HgBeTe2 (Cm), at 300 K by r2SCAN+rVV10 -> phononic part of the thermal conductivity for heat flow along the crystallographic a axis 1.2 W m⁻¹ K⁻¹, lattice thermal conductivity along the b axis 2.1 W m⁻¹ K⁻¹, LTC along the c-axis 1.5 W m⁻¹ K⁻¹
SrMnOSe (#11), 300 K by r2SCAN -> phononic part of the thermal conductivity for heat flow along the crystallographic a axis 2.7 W m⁻¹ K⁻¹, lattice thermal conductivity along the b axis 4.7 W m⁻¹ K⁻¹, LTC along the c-axis 2.8 W m⁻¹ K⁻¹
Cu2AuF8 (#2), 300 K by r2SCAN+rVV10 -> phononic part of the thermal conductivity for heat flow along the crystallographic a axis 3.1 W m⁻¹ K⁻¹, lattice thermal conductivity along the b axis 3.3 W m⁻¹ K⁻¹, LTC along the c-axis 2.6 W m⁻¹ K⁻¹
KSi2N3 (Cmc21), at 300 K by r2SCAN -> phononic part of the thermal conductivity 44 W m⁻¹ K⁻¹, isotopically pure lattice thermal conductivity 45 W m⁻¹ K⁻¹, phonon thermal conductivity κph in grains of size 100 nm 19 W m⁻¹ K⁻¹, thermal diffusivity due to phonons 19 mm²/s, volumetric specific heat at constant volume 2.30 MJ/(m³ K), anharmonic phonon line width in % of frequency (heat-capacity-weighted average) 0.38
Sr2FeO3Cl (#129), 300 K by r2SCAN+U -> phononic part of the thermal conductivity for heat flow along the crystallographic a axis 5.2 W m⁻¹ K⁻¹, lattice thermal conductivity along the b axis 5.2 W m⁻¹ K⁻¹, LTC along the c-axis 1.4 W m⁻¹ K⁻¹
tetragonal SmVO4 (#141), 600 K by r2SCAN -> phononic part of the thermal conductivity 4.4 W m⁻¹ K⁻¹, isotopically pure lattice thermal conductivity 4.4 W m⁻¹ K⁻¹, phonon thermal conductivity κph in grains of size 100 nm 3.5 W m⁻¹ K⁻¹, thermal diffusivity due to phonons 1.6 mm²/s, volumetric specific heat at constant volume 2.69 MJ/(m³ K), anharmonic phonon line width in % of frequency (heat-capacity-weighted average) 4.1
hexagonal Mn3Sn, 600 K by r2SCAN (remark: metallic, and in good metals electrons carry most of the heat; the lattice part leaves out scattering by electrons, so may be too high) -> phononic part of the thermal conductivity 2.6 W m⁻¹ K⁻¹, isotopically pure lattice thermal conductivity 2.6 W m⁻¹ K⁻¹, phonon thermal conductivity κph in grains of size 100 nm 2.3 W m⁻¹ K⁻¹, thermal diffusivity due to phonons 1.1 mm²/s, volumetric specific heat at constant volume 2.48 MJ/(m³ K), anharmonic phonon line width in % of frequency (heat-capacity-weighted average) 2.4
SrCaAl4O8 (#44), 600 K by r2SCAN -> phononic part of the thermal conductivity 2.2 W m⁻¹ K⁻¹, isotopically pure lattice thermal conductivity 2.2 W m⁻¹ K⁻¹, phonon thermal conductivity κph in grains of size 100 nm 2.1 W m⁻¹ K⁻¹, thermal diffusivity due to phonons 0.77 mm²/s, volumetric specific heat at constant volume 2.91 MJ/(m³ K), anharmonic phonon line width in % of frequency (heat-capacity-weighted average) 5.0